{"compound": "monoclinic AlRbTe₂", "space_group": "C2/c, No. 15", "method": "r²SCAN", "average distance from the Rb site to its 8 nearest neighbors [angstrom]": 3.964}